Calculations on Ruddlesden-Popper Sr₂FeO₄ (transition: Curie) with PBE linear response, Monte Carlo yield a Curie temperature from linear response of 527 K.
With r²SCAN linear response, Monte Carlo, we obtain for PrMnCo4 (P-6m2) (transition: Curie) a Curie temperature from linear response of 1484 K.
Calculations on Fe3Cr5S12 (P1) (transition: Curie) with r²SCAN linear response, Monte Carlo yield a Curie temperature from linear response of 289 K.
When ScFe2 (C14 MgZn2 type, P63/mmc) is measured, the Curie temperature is 545 K (polycrystal, Faraday magnetization). With PBE linear response, Monte Carlo, we obtain for MgCu2-type ScFe₂ (transition: Curie) a Curie temperature from linear response of 686 K.
Calculations on FeAuF6 (I4/m) with r²SCAN linear response, Monte Carlo yield a Curie temperature from linear response of 760 K.
With r²SCAN linear response, Monte Carlo, we obtain for K₂CoI₂Br₂ (P4̄) (transition: Curie) a Curie temperature from linear response of 1.0 K.
With r²SCAN linear response, Monte Carlo, we obtain for double perovskite Ca₂CrOsO₆ (transition: Curie) a Curie temperature from linear response of 369 K.
With r²SCAN linear response, Monte Carlo, we obtain for Na3Fe2O4 (C2221) (transition: Curie) a Curie temperature from linear response of 441 K.
Calculations on inverse Heusler Fe₂CoSi (F4̄3m) (transition: Curie) with PBE linear response, Monte Carlo yield a Curie temperature from linear response of 1017 K.
With PBE linear response, Monte Carlo, we obtain for Fe₂CoRh (Fm3̄m) (transition: Curie) a Curie temperature from linear response of 1323 K.
Calculations on Ac₂VTcO₆ (R3̄) (transition: Curie) with r²SCAN linear response, Monte Carlo yield a Curie temperature from linear response of 730 K.
With PBE linear response, Monte Carlo, we obtain for HfFe₅ (F4̄3m) (transition: Curie) a Curie temperature from linear response of 1164 K.